Simulation summary

| Compound | Case | Method | Remark | Result |
|---|---|---|---|---|
| the reaction acac* → CH3C(O)CC(CH3)O* + H* on Ir(111) | acac: acetylacetonate | optB88-vdW//rev-vdW-DF2 | the same calculation in rev-vdW-DF2 missed its lab check | reaction barrier measured from the adsorbed reactant 0.51 eV |
| the reaction Si(CH3)3(OC(CH3)(CHC(CH3)(O)))* → acac* + Si(CH3)3* on Ru(0001) | acac: acetylacetonate | r²SCAN+rVV10//rev-vdW-DF2 | the same calculation in rev-vdW-DF2 missed its lab check | reaction barrier measured from the adsorbed reactant 0.94 eV; apparent activation barrier, referenced to the gas-phase reactant -2.11 eV |
| the reaction MoO(CH2CHCH2)* → Mo(CH2CHCH2)* + O* on Mo(321) | - | RPBE//rev-vdW-DF2 | - | reaction barrier measured from the adsorbed reactant 0.65 eV |
| reaction Ni(acac)2* → Ni(acac)* + acac* on Ni/Si-terminated NiSi(111) | acac: acetylacetonate | rev-vdW-DF2 | this method missed its lab check; an adsorbed state has a lower form, perhaps behind a barrier; DFT didn't follow the whole path | reaction barrier measured from the adsorbed reactant 0.05 eV |
| *SiH3I → *SiH2I + *H on the Co/Si-terminated CoSi(100) facet | - | r²SCAN+rVV10//rev-vdW-DF2 | the same calculation in rev-vdW-DF2 missed its lab check; it probably has a faster way to split; the slab's lower magnetic state isn't used | reaction barrier measured from the adsorbed reactant 0.33 eV; apparent activation barrier, referenced to the gas-phase reactant -1.94 eV |
| dissociation of adsorbed CHC(C)OH into adsorbed CHC(C)O and H on Rh(211) | - | optB88-vdW//rev-vdW-DF2 | the same calculation in rev-vdW-DF2 missed its lab check | reaction barrier measured from the adsorbed reactant 0.78 eV |
| the reaction Mo((CH3)3CN)2(N(CH3)2)2* → Mo((CH3)3CN)2(N(CH3)2)* + N(CH3)2* on Si-terminated hexagonal MoSi2(10-11) | - | optB88-vdW//rev-vdW-DF2 | the same calculation in rev-vdW-DF2 missed its lab check | reaction barrier measured from the adsorbed reactant 0.08 eV; apparent activation barrier, referenced to the gas-phase reactant -2.33 eV |
| decomposition of Ti(CH2)Cl3* into TiCl3* + CH2* on the Si-terminated (021) facet of TiSi2 in the C49 structure (cell axes a < c < b) | - | r²SCAN+rVV10//rev-vdW-DF2 | the same calculation in rev-vdW-DF2 missed its lab check | reaction barrier measured from the adsorbed reactant 0.41 eV |
| *AlH2(CH2CHCH2) → *AlH(CH2CHCH2) + *H on the Al/Ni-terminated NiAl(110) facet | - | r²SCAN+rVV10//rev-vdW-DF2 | the same calculation in rev-vdW-DF2 missed its lab check | reaction barrier measured from the adsorbed reactant 0.03 eV; apparent activation barrier, referenced to the gas-phase reactant -2.42 eV |